According to r2SCAN meta-GGA, the (110) surface of Cs24LaPr7O24 in Cm has an E_surf of 0.21 J/m2.

According to r²SCAN+rVV10, a (10-1) slab of P2S6SbTl in #4 has an E_surf of 0.21 J/m2.

At the r2SCAN meta-GGA level, the (10-11) surface of ScCuGe in P-62m shows an E_surf of 1.66 J/m2.

According to r2SCAN meta-GGA, a (131) slab of bismuth scandium oxide BiScO4 in #65 has an E_surf of 0.86 J/m2.

At the r2SCAN meta-GGA level, the (11-1) surface of GaAl3N4 in Cm shows an E_surf of 2.28 J/m2.

According to r2SCAN meta-GGA, a (310) slab of cubic O3SrTa has an E_surf of 1.16 J/m2.

At the r2SCAN meta-GGA level, the (411) surface of Ca3Ni4Ge4 in Immm (no spin) shows an E_surf of 0.96 J/m2.

At the r2SCAN meta-GGA level, a (13-1) slab of sodium vanadium oxide NaV3O7 in #5 shows an E_surf of 0.76 J/m2.

At the r²SCAN+rVV10 level, a (11-2) slab of Ge4Se6Si in #9 shows an E_surf of 0.30 J/m2.

According to r2SCAN meta-GGA, a (010) slab of zirconium titanium nitride Zr5TiN6 in #63 has an E_surf of 2.07 J/m2.

According to r2SCAN meta-GGA, a (01-12) slab of H2Sr2Te in #164 has an E_surf of 0.39 J/m2.

At the r²SCAN+rVV10 level, a (001) slab of orthorhombic BaCu2S2 (remark: perhaps lowered by a distortion) shows an E_surf of 0.85 J/m2.

At the r2SCAN meta-GGA level, a (10-12) slab of nickel copper silicide Ni5CuSi3 in #193 (spin polarisation off) shows an E_surf of 1.85 J/m2.

According to r²SCAN+rVV10, the (010) surface of Sc5Sb4Te in Immm has an E_surf of 0.69 J/m2.

At the r2SCAN meta-GGA level, the (110) surface of Mn4C in Pm-3m shows an E_surf of 2.30 J/m2.

According to r2SCAN meta-GGA, a (10-14) slab of sodium cerium selenide NaCeSe2 in #166 has an E_surf of 0.41 J/m2.

According to r2SCAN meta-GGA, a (101) slab of NaNi4Zn8 intermetallic in #139 (spin polarisation off) has an E_surf of 1.41 J/m2.

According to r²SCAN+rVV10, the (103) surface of ZnAl2Te4 in I-42m has an E_surf of 0.49 J/m2.

According to r²SCAN+rVV10, a (10-10) slab of Nb3SbTe3 in #176 has an E_surf of 0.84 J/m2.

At the r2SCAN meta-GGA level, a (311) slab of ZrZn3 intermetallic in #221 (remark: perhaps lowered by a distortion) shows an E_surf of 1.58 J/m2.

According to r2SCAN meta-GGA, a (201) slab of AsIrSe in #198 has an E_surf of 1.63 J/m2.

At the r2SCAN meta-GGA level, a (013) slab of CGa3N3Si in #6 shows an E_surf of 2.19 J/m2.

According to r2SCAN meta-GGA, a (310) slab of titanium aluminum oxide Ti3Al2O in #213 has an E_surf of 2.05 J/m2.

At the r2SCAN meta-GGA level, a (13-1) slab of hafnium titanium oxide Hf2TiO6 in #14 shows an E_surf of 1.27 J/m2.

At the r2SCAN meta-GGA level, a (110) slab of Tb2TiAl9 intermetallic in #123 shows an E_surf of 1.33 J/m2.

At the r2SCAN meta-GGA level, a (001) slab of ordered Hf0.5Ti1.5Sb in #107 shows an E_surf of 1.18 J/m2.

According to r²SCAN+rVV10, the (211) surface of Sc6Ru7Al16 in Fm-3m has an E_surf of 2.11 J/m2.

According to r2SCAN meta-GGA, a (20-25) slab of boron subarsenide (AsB6) has an E_surf of 2.95 J/m2.

At the r2SCAN meta-GGA level, the (112) surface of FeAl5 in I4/mcm shows an E_surf of 1.44 J/m2.

At the r2SCAN meta-GGA level, the (201) surface of Hf4N3 in C2/m shows an E_surf of 1.96 J/m2.

At the r²SCAN+rVV10 level, a (110) slab of Cu2Ga2STe3 in #5 shows an E_surf of 0.53 J/m2.

According to r2SCAN meta-GGA, a (001) slab of calcium tin oxide Ca5Sn3O in #140 has an E_surf of 0.76 J/m2.